## KSbO3 [R-3]
AFQMC on cohesion (with the RPA's size correction) results
cohesive energy by AFQMC: 4.14 eV per atom
share of the cohesive energy that comes from correlation: 51 %

## MgTiN2 [R-3m, no. 166]
AFQMC on cohesion (with the RPA's size correction) results
cohesive energy by AFQMC: 5.50 eV per atom
share of the cohesive energy that comes from correlation: 50 %